Computed values

ordered In0.5Al0.5P0.25As0.75 (Cmm2); r2SCAN; v_t (polycrystal) 2.885 km s⁻¹; Debye characteristic temperature from elastic data 327.8 K